Calculated properties

According to DFT-r2SCAN, CaZn3O4 (Cm) (remark: signs depend on the cell's orientation) has a SHG tensor component d<sub>31</sub> of 5.11 pm/V, a SHG tensor component d<sub>33</sub> of -4.51 pm/V, a SHG tensor component d<sub>11</sub> of 2.67 pm/V, a SHG tensor component d<sub>12</sub> of -2.46 pm/V, a SHG tensor component d<sub>13</sub> of 2.03 pm/V and a SHG tensor component d<sub>32</sub> of 1.68 pm/V.
At the DFT-r2SCAN level, Ba4ZrTi3O12 (I4mm) shows a distance between the nearest titanium and oxygen atoms of 1.82 Å, a distance between the nearest zirconium and oxygen atoms of 2.08 Å and a distance between the nearest barium and oxygen atoms of 2.83 Å.
According to DFT-r2SCAN, Hg2P3Cl (C2/c) has an rms displacement of Cl along the a axis at 298 K of 0.122 Å, a √⟨u_b²⟩ of Cl at 298 K of 0.117 Å and a u<sub>rms</sub> of Cl along c at 298 K of 0.189 Å.
According to DFT-r2SCAN, CaAl2O4 (P63) (at 600 K) has a 50% quantile of the κ<sub>L</sub>-weighted phonon frequency distribution for a 100 nm grain size of 79 cm-1 and a 90% quantile of the κ<sub>L</sub>-weighted phonon frequency distribution for a 100 nm grain size of 473 cm-1.
At the r2SCAN with spin–orbit coupling level, CB electrons in Ag<sub>2</sub>AsPSe<sub>4</sub> (P1) shows a maximum power factor divided by relaxation time at 300 K of 17 ×10¹⁰ W/(m K² s), a maximum power factor divided by relaxation time at 600 K of 39 ×10¹⁰ W/(m K² s) and a maximum power factor divided by relaxation time at 900 K of 50 ×10¹⁰ W/(m K² s).
According to HSE06 with spin–orbit coupling, CB electrons in Ca<sub>2</sub>O<sub>8</sub>Ti<sub>3</sub> (C2/m) has a thermopower at 900 K for a doping level of 1e+18 cm⁻³ of -792 μV/K, a thermopower at 900 K for a doping level of 1e+19 cm⁻³ of -594 μV/K, a thermopower at 900 K for a doping level of 1e+20 cm⁻³ of -396 μV/K and a thermopower at 900 K for a doping level of 1e+21 cm⁻³ of -205 μV/K.
At the DFT-r2SCAN level, BGaO<sub>4</sub>Sn (Pnma) (remark: without LO-TO splitting) shows a top zone-centre optical mode of 1347 cm-1.
According to DFT-r2SCAN, low-temperature Ir<sub>2</sub>LaSi<sub>2</sub> has a mean coefficient of linear thermal expansion at 1000 K of 7.9 ppm/°C and a mean coefficient of linear thermal expansion at 1300 K of 7.9 ppm/°C.